Simulation summary

Calculations on an Al atom (bonded to 3 C, and to O of the surface) of intact adsorbed AlMe3 on amorphous Al<sub>2</sub>O<sub>3</sub> with 7.2 OH groups/nm² (surface coverage 0.90 nm⁻²) with r2SCAN ΔSCF on r2SCAN+rVV10 geometries (remark: not checked against measurements; one small patch, and a learned potential made the glass; the surface is metastable, as it has a lower form; at best metastable, as a reacted form is lower; a bond of the surface opens) yield a XPS chemical shift of Al 2p3/2 with respect to Al bound to 3 C in gaseous trimethylaluminium of -2.34 eV, an initial-state part of the Al 2p3/2 shift (relative to Al bonded to 3 C in gaseous AlMe3) of -1.32 eV and a final-state (screening) part of the Al 2p3/2 shift (relative to Al bonded to 3 C in gaseous AlMe3) of -1.02 eV. Calculations on a surface Al atom (bonded to 6 Ru and 3 Al, and to Cl of the adsorbate; level with the adsorbate-free surface's top heavy atom; one of 2 alike) beside reacted GaCl3 (split into ClGa (on Ru) and 2 × Cl (on Al and Ru)) on bare RuAl(110) (coverage 1.00 per nm²) with r2SCAN ΔSCF on r2SCAN+rVV10 geometries (remark: its lab check passed, but had no case like this; other products may be lower) yield a ΔE<sub>B</sub>(Al 2p3/2) relative to the substrate line of 0.66 eV, an Al 2p3/2 CLS in the initial-state approximation, relative to the substrate peak of 0.79 eV and a ΔBE_final(Al 2p3/2) vs. substrate peak of -0.13 eV.